## Rh4AuIn3 (P4/mmm)
PBEsol results
formation energy: -0.31 eV per atom

## ZrTiMoPd (P4mm, no. 99)
PBEsol results
formation energy: -0.41 eV per atom

## ZrSnSe4 (Imm2, no. 44)
LDA results
remark: doubtful: it includes the strain energy of another functional's geometry
formation energy: -0.82 eV per atom

## Hf5Fe4Ga (P4/mmm, no. 123)
HSE06 results
remark: doubtful: it includes the strain energy of another functional's geometry
formation energy: -0.01 eV per atom

## FeNi7 (P-6m2, no. 187)
HSE06 results
formation energy: -0.08 eV per atom

## La3RuAl (Fmmm)
PET-OMat-S (machine-learned potential) results
formation energy: -0.29 eV per atom

## SrO (P6_3/mmc, no. 194)
N12 results
formation energy: -2.56 eV per atom
lab value: SrO (NaCl type, Fm-3m): formation enthalpy = -592 kJ/mol (298 K)

## HfTi2C2 (P3m1)
HSE06 results
remark: doubtful: it includes the strain energy of another functional's geometry
formation energy: -0.82 eV per atom

## ordered KRu2As1.5P0.5 (Amm2, no. 38)
LAK results
remark: doubtful: it includes the strain energy of another functional's geometry
formation energy: -0.60 eV per atom

## Hf4TaN4 (I4/m, no. 87)
HSE06 results
formation energy: -1.54 eV per atom

## PbClI (Pnma, no. 62)
optB88-vdW results
formation energy: -1.46 eV per atom

## TiNiAl6 (C2/m, no. 12), C2/m-type order, 83% pairs of dissimilar atoms
PBEsol results
formation energy: -0.27 eV per atom

## Ga4BAs4Sb (R3m)
PBEsol results
formation energy: -0.05 eV per atom

## URhAl (P-62m, no. 189)
N12 results
formation energy: -0.59 eV per atom

## GeIn4STe6 (P-3m1)
rev-vdW-DF2 results
formation energy: -0.24 eV per atom

## BaSrPbRuO6 (F-43m, no. 216)
r²SCAN+rVV10 results
remark: not the ground state
formation energy: -1.99 eV per atom

## LaLu5IrSe2 (Amm2, no. 38)
HSE06 results
remark: doubtful: it includes the strain energy of another functional's geometry
formation energy: -0.93 eV per atom

## Mg5RhCu (P4/mmm, no. 123)
AM05 results
formation energy: -0.05 eV per atom

## CaPt2ZnSn (P4/nmm, no. 129)
HSE06 results
formation energy: -0.78 eV per atom

## CaYSe2 (P6_3/mmc, no. 194)
PBEsol results
formation energy: -1.89 eV per atom

## Y2In2Ge2N (I4/mmm, no. 139)
PET-OMAD-S (machine-learned potential) results
formation energy: -0.43 eV per atom

## Ru4Rh (I4/m, no. 87)
RPA@PBEsol results
remark: doubtful: it includes the strain energy of another functional's geometry
formation energy: 0.06 eV per atom

## V2TeSe6 (P-31m)
BEEF-vdW results
formation energy: -0.35 eV per atom

## W2CoIrSi2 (R-3m, no. 166)
HSE06 results
formation energy: 0.25 eV per atom

## CaScAl6 (P4/mmm)
vdW-DF-C09 results
remark: doubtful: it includes the strain energy of another functional's geometry
formation energy: -0.35 eV per atom

## Ru5Ir (Amm2, no. 38)
r2SCAN results
remark: doubtful: it includes the strain energy of another functional's geometry
formation energy: -0.03 eV per atom

## ordered Mg0.5Cd0.5Te (Cm, no. 8), Cm-type order, 54% pairs of dissimilar atoms
BEEF-vdW results
remark: doubtful: it includes the strain energy of another functional's geometry
formation energy: -0.66 eV per atom

## NaLiCuF6 (P-31c, no. 163)
N12 results
remark: doubtful: it includes the strain energy of another functional's geometry
formation energy: -1.90 eV per atom

## Co2Cu2NiAg (Amm2, no. 38)
BEEF-vdW results
remark: doubtful: it includes the strain energy of another functional's geometry
formation energy: 0.31 eV per atom

## HfPt2S2Se4 (Cm)
r²SCAN+D3(BJ) results
formation energy: -0.84 eV per atom

## ordered Cs1.5Rb1.5Bi (P3m1, no. 156)
r²SCAN-L results
remark: doubtful: it includes the strain energy of another functional's geometry
formation energy: -0.45 eV per atom

## Ce2PdRh5B2 (I4/mmm, no. 139)
optPBE-vdW results
remark: doubtful: it includes the strain energy of another functional's geometry
formation energy: -0.70 eV per atom